DFT results

We ran r²SCAN+U on nickel(II) pyrovanadate (space group C2/c) and found that its shear modulus is 35 GPa and its Young's modulus is 93 GPa.